{"compound": "AlC3Nb4", "space_group": "P6_3/mmc", "method": "HSE12", "mean density of states in a window of roughly ±0.4 eV centred on E_F [states/eV per atom]": 0.226}